Computed values

According to DFT (r2SCAN), epsilon-Fe2N-type ditungsten carbide has a computed band gap E_g of 0.00 eV. Experimentally, W2C (orthorhombic, Pbcn) has a band gap of 0 eV (metallic, no gap).
At the DFT (r2SCAN) level, Li2ZrTeO6 [R3] shows a computed E_g (direct) of 4.11 eV.
According to RPBE adsorption energies and vibrations in a desorption rate by detailed balance, Pt/Re/Ru(0001), 200 °C has a desorption temp. of 265 K.
At the DFT (r2SCAN) level, CaTc4Al8 [I4/mmm] shows an average volume per atom of 16.2 Å³/atom.
At the DFT-PBE level, the (0 0 1) surface of CsPtSn4 [I4/mcm] (alternative termination) shows a specific surface energy of 0.24 J/m2.
At the r²SCAN+rVV10 level, KNa2CuO2 [I4/mmm] shows an average volume per atom of 15.9 Å³/atom.
At the DFT (r2SCAN) level, the (1 0 0) surface of BaNiGe [Pnma] (without spin polarization) shows a specific surface energy of 0.75 J/m2.
At the DFT (r2SCAN) level, ScMg3 [P-3m1] (remark: the magnetic order is undecided) shows a total magnetic moment per atom of 0.13 μ_B/atom.
According to hybrid DFT (HSE06), RaAuAs [Cmcm] has a computed band gap E_g of 0.39 eV.
According to hybrid DFT (HSE06), NaYPo2 [P-3m1] has a computed band gap E_g of 1.56 eV.
According to r²SCAN, against HSE06's band edges, substitutional thallium on the lead site in α-lead orthovanadate has a depth of the donor charge transition level from the CBM of 3.01 eV, an acceptor level above the VBM of 1.07 eV and a distance of the deepest charge transition level from the closer band edge of 1.07 eV.
According to DFT (r2SCAN), Zr3Al3C5 [R3m] has a total magnetic moment per atom of 0.00 μ_B/atom.
At the r²SCAN+rVV10 level, the (1 1 0) surface of NaTe2O4Cl [P4/mmm] shows an ionisation energy I at the semilocal level of 7.14 eV and a semi-local DFT electron affinity (EA) of 6.63 eV.
At the r²SCAN+rVV10 level, Cs2CuHSe2 [C2/m] shows a total magnetic moment per atom of 0.00 μ_B/atom.
According to r²SCAN+rVV10, the (0001) surface of Ti2AlN [P63/mmc] has a specific surface energy of 2.56 J/m2.
At the DFT (r2SCAN) level, LiPdZn [Cmmm] shows a calculated density of 7.14 g/cm3, a cohesive energy per atom of 2.84 eV/atom and a DOS at E_F of 0.26 per eV per atom.
At the r²SCAN+rVV10 level, Li2BaSnS4 [I-42m] shows a calculated density of 3.51 g/cm3, an energy above the convex hull of competing phases of -35 meV/atom and a cohesive energy per atom of 4.12 eV/atom. In the lab, Li2BaSnS4 (I-42m) shows a density of 3.52 g/cm³ (tetragonal, calculated from X-ray cell).
According to hybrid DFT (HSE06), NaLa16Cu15O16S16 [I-42m] has a total magnetic moment per atom of 0.00 μ_B/atom.
At the hybrid DFT (HSE06) level, ZnGaON [P3m1] shows a total magnetic moment per atom of 0.00 μ_B/atom.
According to DFT (r2SCAN), TiCuAl4 [P4/nmm] has an average volume per atom of 14.7 Å³/atom.
According to HSE06+D3, Be2Al3As3I4 [C2221] has an average volume per atom of 26.0 Å³/atom.
According to DFT (r2SCAN), ThCr2Si2-type BaRu2As2 (without spin polarization) has an enthalpy of formation of -0.81 eV/atom.
At the r²SCAN+rVV10 level, LaBi2 [I4/mmm] shows a total magnetic moment per atom of 0.00 μ_B/atom.
At the r²SCAN+rVV10 level, the (1 1 0) surface of Ra3BiBO3 [P-421m] shows a specific surface energy of 0.52 J/m2.